the β′-NbRu(101)/orthorhombic BeSiN2(010) interface was studied in r²SCAN+rVV10 (remark: this method failed a lab check: work of separation), where its work of separation equals 2.85 J m-2.
Within r²SCAN+rVV10, the trigonal Ti2O(01-11)/orthorhombic AlInN2(100) [wurtzite (11-20)] interface (remark: this method failed a lab check: work of separation) is found to have a work of separation of 3.02 J m-2.
the tetragonal ZnSnAs2(100)/cubic Ge(100) interface, coincidence cell 3 was studied in r²SCAN+rVV10, where its work of separation equals 1.24 J m-2, its minimum distance across the interface equals 2.45 angstrom and its interfacial dipole shift equals 0.11 eV.
Within r²SCAN+rVV10, the trigonal MgAl2C2(10-11)/orthorhombic BaCu2Se2(100) interface is found to have a work of separation of 1.78 J m-2, a minimum interfacial distance of 1.96 angstrom and an interface dipole potential step ΔV of -1.15 eV.
Within r²SCAN+rVV10, the interface between Mo(110) and C-terminated MoC(0001) is found to have a work of separation of 8.34 J m-2, a work of adhesion Wad (at most 2γ_metal) of 6.74 J m-2, a contact angle θ of 0 deg and an equilibrium interfacial distance d0 of 1.39 angstrom.
Within r²SCAN+rVV10, the interface between Fe(110) and TaC(001) is found to have a work of separation of 3.40 J m-2, a work of adhesion Wad (at most 2γ_metal) of 3.40 J m-2, a contact angle θ of 79 deg and an equilibrium interfacial distance d0 of 2.04 angstrom.
Within r²SCAN+rVV10, I4/mmm Gd2BiO2(001) on I41/amd In2S3(001) (remark: this method failed a lab check: work of separation) is found to have a work of separation of 2.32 J m-2.
the α-Th(100)/monoclinic Ba2Bi2O5(011) interface was studied in r²SCAN+rVV10 (remark: this method failed a lab check: work of separation), where its work of separation equals 2.44 J m-2.
the cubic Ge(111)/orthorhombic Sr2Si(100) interface was studied in r²SCAN+rVV10, where its work of separation equals 1.68 J m-2, its minimum interfacial distance equals 2.70 angstrom and its interface dipole potential step ΔV equals 2.87 eV.
the cubic CeO2(110)/tetragonal ZnSiAs2(110) interface was studied in r²SCAN+rVV10, where its work of separation equals 1.68 J m-2, its minimum interfacial distance equals 1.64 angstrom and its interface dipole potential step ΔV equals -1.96 eV.
the hexagonal TaS2(0001)/orthorhombic Cu3Sn(021) interface was studied in r²SCAN+rVV10, where its work of separation equals 1.01 J m-2, its minimum interfacial distance equals 2.27 angstrom and its junction contact potential equals 1.55 eV.
Within r²SCAN+rVV10, the cubic ZrB12(110)/tetragonal Sn(101) interface is found to have a work of separation of 1.92 J m-2, a minimum interfacial distance of 2.35 angstrom and a junction contact potential of 0.08 eV.